Q: What does r2SCAN with the RPA's correction give for a neutral missing Si atom in V2SiC in P63/mmc, no. 194?
A: The energy of a vacancy of Si with the RPA's correction is 1.17 eV.